At the r2SCAN level, the (010) surface of Ca2GaGeAs (P21/m) (8.3 Å film) shows a VBM depth below vacuum of 3.8 eV.
According to PBEsol, the (100) surface plane of orthorhombic CdHg$_2$STe$_2$ (Imm2) (11.2 Å thick film) has a VBM depth below vacuum of 5.0 eV.